Computed values

Within r2SCAN meta-GGA, BaPbHf₂O₆ (barium lead hafnium oxide) in Cm, No. 8 is found to have a density of 9.258 g/cm³, a mean distance to the nearest neighbour of 2.168 Å, a lattice constant a of 5.901 Å, a lattice constant b of 5.852 Å, a lattice constant c of 8.284 Å and a β of the conventional cell of 90.00 °.
ordered Ga₀.₇₅Al₀.₂₅Sb in Fmm2, No. 42 was studied in DFT-LDA, where its density equals 5.353 g/cm³ and its mean distance to the nearest neighbour equals 2.626 Å.
Within DFT (PBE), CuAgBrI in R3m, No. 160 is found to have a density of 5.266 g/cm³, a mean distance to the nearest neighbour of 2.600 Å, a lattice constant a of 4.363 Å and a lattice constant c of 21.71 Å.
Within DFT (PBE), CdHgPb3Se5 in Imm2 is found to have a density of 6.069 g/cm³, a mean distance to the nearest neighbour of 2.825 Å, a lattice constant a of 4.630 Å, a lattice constant b of 4.633 Å, a lattice constant c of 33.92 Å and a mean distance from the Pb site to its 4 nearest neighbours of 2.973 Å.
Within DFT (PBEsol), Ba3SnTi2O9 in Cmm2 is found to have a density of 6.417 g/cm³, a mean distance to the nearest neighbour of 2.111 Å, a lattice constant a of 5.680 Å, a lattice constant b of 17.05 Å, a lattice constant c of 4.118 Å and a mean distance from the Sn site to its 6 nearest neighbours of 2.070 Å.
Within DFT (PBEsol), InGa₂As₃ (indium gallium arsenide) in C222, No. 21 is found to have a density of 5.420 g/cm³, a mean distance to the nearest neighbour of 2.489 Å, a lattice constant a of 5.799 Å, a lattice constant b of 17.40 Å and a lattice constant c of 5.817 Å.
Rb₄SnPtBr₁₂ (rubidium tin platinum bromide) in P3̄m1, No. 164 was studied in DFT (PBEsol), where its density equals 4.336 g/cm³, its mean distance to the nearest neighbour equals 2.766 Å, its lattice constant a equals 7.356 Å, its lattice constant c equals 13.20 Å and its mean distance from the Sn site to its 6 nearest neighbours equals 2.615 Å.
BiSbTe₃ in Cm, No. 8 (Cm configuration, 48% heteroatomic pairs) was studied in PBE+D3(BJ), where its density equals 7.277 g/cm³, its mean distance to the nearest neighbour equals 3.051 Å, its lattice constant a equals 20.22 Å, its lattice constant b equals 4.328 Å, its lattice constant c equals 14.16 Å and its β of the conventional cell equals 128.0 °.
Within DFT (PBE), Ta5Ge3 in I4/mcm is found to have a density of 13.88 g/cm³, a mean distance to the nearest neighbour of 2.668 Å, a lattice constant a of 10.16 Å, a lattice constant c of 5.200 Å and a mean distance from the Ta site to its first shell of neighbours of 2.889 Å. Experiment gives Ta5Ge3 (I4/mcm) a = 6.6, c = 12.01 Å (α, tetragonal).
Within DFT (PBEsol), B1 lutetium monosulfide is found to have a density of 9.182 g/cm³, a mean distance to the nearest neighbour of 2.655 Å, a lattice constant a of 5.310 Å and a mean distance from the Lu site to its 6 nearest neighbours of 2.655 Å. As measured, LuS (Fm-3m) has a = 5.35 Å (cubic).
Within DFT (PBEsol), Ba2ZrSnO6 in Fm-3m (at 8 GPa) is found to have a density of 7.066 g/cm³, a mean distance to the nearest neighbour of 2.208 Å and a shortest distance from Sn to another atom of 2.035 Å.
HfPtS₂Te₂ in Cm, No. 8 was studied in DFT (PBEsol), where its density equals 8.132 g/cm³, its mean distance to the nearest neighbour equals 2.505 Å, its lattice constant a equals 12.18 Å, its lattice constant b equals 7.661 Å, its lattice constant c equals 7.461 Å and its β of the conventional cell equals 125.6 °.
Nb3GeS4O in P-6m2 was studied in DFT (PBE), where its density equals 4.734 g/cm³, its mean distance to the nearest neighbour equals 2.347 Å, its lattice constant a equals 7.376 Å, its lattice constant c equals 3.690 Å and its mean distance from the Nb site to its 5 nearest neighbours equals 2.572 Å.
TaPtS₂Se₂ in P3̄m1, No. 164 was studied in PBE+D3(BJ), where its density equals 8.433 g/cm³, its mean distance to the nearest neighbour equals 2.494 Å, its lattice constant a equals 3.512 Å, its lattice constant c equals 11.03 Å and its mean distance from the Ta site to its 6 nearest neighbours equals 2.605 Å.
Sn₂Ge₃Pb₇ in P3m1, No. 156 was studied in r2SCAN meta-GGA, where its density equals 7.424 g/cm³, its mean distance to the nearest neighbour equals 2.797 Å, its lattice constant a equals 4.588 Å, its lattice constant c equals 23.39 Å and its mean distance from the Pb site to its 4 nearest neighbours equals 2.907 Å.
Within DFT (PBEsol), divanadium carbide in Fd3̄m, No. 227 is found to have a density of 5.865 g/cm³, a mean distance to the nearest neighbour of 1.997 Å, a lattice constant a of 8.020 Å and a mean distance from the V site to its 3 nearest neighbours of 1.997 Å. When V2C (hexagonal close-packed, P63/mmc) is measured, the density is 5.665 g/cm³.